Computed values

1. Ta4C (I41/amd, #141), using the V4C cell parameters: optB88-vdW density of states N(E) averaged over approximately EF ± 0.2 eV 0.605 states/eV per atom
2. Pd6Te3Se (R3): MS1 density of states N(E) averaged over approximately EF ± 0.2 eV 0.303 states/eV per atom